Compound & Case & Method & Remark & Result \\
\hline
unsupported 3-cation-layer Hf₀.₅Zr₀.₅O₂ (011) slab cleaved from the monoclinic P21/c phase & Hf and Zr in alternate planes, bare & r²SCAN+rVV10 & not checked against measurements & d_1,2 (cation layers numbered from the higher-E_vac surface) 1.438 Å; d_2,3 (cation layers numbered from the higher-E_vac surface) 2.034 Å \\
a free-standing (11-20) film of 16 cation layers cut from wurtzite (P63mc) GaN & bare & r²SCAN+rVV10 & not checked against measurements & out-of-plane distance between metal-ion layers 1 and 2, numbered from each free surface and averaged over the two 1.338 Å; out-of-plane distance between metal-ion layers 2 and 3, numbered from each free surface and averaged over the two 1.657 Å; out-of-plane distance between metal-ion layers 3 and 4, numbered from each free surface and averaged over the two 1.572 Å; out-of-plane distance between metal-ion layers 4 and 5, numbered from each free surface and averaged over the two 1.597 Å; out-of-plane distance between metal-ion layers 5 and 6, numbered from each free surface and averaged over the two 1.589 Å; out-of-plane distance between metal-ion layers 6 and 7, numbered from each free surface and averaged over the two 1.591 Å \\
freestanding (100)-oriented film of rocksalt ZnO (Fm-3m, 5 cation layers thick) & bare & r²SCAN+rVV10 & not checked against measurements & out-of-plane distance between metal-ion layers 1 and 2, numbered from each free surface and averaged over the two 2.091 Å; out-of-plane distance between metal-ion layers 2 and 3, numbered from each free surface and averaged over the two 2.135 Å \\
unsupported ultrathin film of alpha-phase Al₂O₃ (corundum, R3̄c) consisting of 8 cation layers parallel to (0001) & indexed on a 4.8 × 4.8 × 13.0 Å cell, with 1 × (O added as a peroxide) on each face per 20 Å² cell & r²SCAN+rVV10 & not checked against measurements & out-of-plane distance between metal-ion layers 1 and 2, numbered from each free surface and averaged over the two 1.908 Å; out-of-plane distance between metal-ion layers 2 and 3, numbered from each free surface and averaged over the two 2.232 Å; out-of-plane distance between metal-ion layers 3 and 4, numbered from each free surface and averaged over the two 2.160 Å; out-of-plane distance between metal-ion layers 4 and 5, numbered from each free surface and averaged over the two 2.157 Å \\
free-standing HfO₂ slab (parent phase: polar orthorhombic Pca21, orientation: (111), cation layers: 5) & polar axis c, with 2 × (O replaced by NH) on each face per 45 Å² cell & r²SCAN+rVV10 & not checked against measurements & d_1,2 (cation layers numbered from the P+ surface) 2.947 Å; d_2,3 (cation layers numbered from the P+ surface) 2.954 Å; d_3,4 (cation layers numbered from the P+ surface) 2.923 Å; d_4,5 (cation layers numbered from the P+ surface) 2.933 Å \\
unsupported 5-cation-layer ZrO₂ (1̄11) slab cleaved from the monoclinic P21/c phase & with 3 H2O taken up on each face per 44 Å² cell & r²SCAN+rVV10 & not checked against measurements & out-of-plane distance between metal-ion layers 1 and 2, numbered from each free surface and averaged over the two 3.157 Å; out-of-plane distance between metal-ion layers 2 and 3, numbered from each free surface and averaged over the two 3.167 Å \\
a free-standing (100) film of 5 cation layers cut from rutile (P42/mnm) SnO2 & bare & r²SCAN+rVV10 & not checked against measurements & out-of-plane distance between metal-ion layers 1 and 2, numbered from each free surface and averaged over the two 2.401 Å; out-of-plane distance between metal-ion layers 2 and 3, numbered from each free surface and averaged over the two 2.376 Å \\
free-standing wz-AlN(0001) (bulk space group P6_3mc, thickness of 10 cation layers) & bare & r²SCAN+rVV10 & not checked against measurements & d_1,2 (cation layers numbered from the P+ surface) 2.514 Å; d_2,3 (cation layers numbered from the P+ surface) 2.467 Å; d_3,4 (cation layers numbered from the P+ surface) 2.465 Å; d_4,5 (cation layers numbered from the P+ surface) 2.466 Å; d_5,6 (cation layers numbered from the P+ surface) 2.466 Å; d_6,7 (cation layers numbered from the P+ surface) 2.467 Å \\
freestanding (100)-oriented rutile TiO₂ (P42/mnm) film 6 cation layers thick & at +2% biaxial strain, bare & r²SCAN+rVV10 & not checked against measurements & out-of-plane distance between metal-ion layers 1 and 2, numbered from each free surface and averaged over the two 2.210 Å; out-of-plane distance between metal-ion layers 2 and 3, numbered from each free surface and averaged over the two 2.280 Å; out-of-plane distance between metal-ion layers 3 and 4, numbered from each free surface and averaged over the two 2.224 Å \\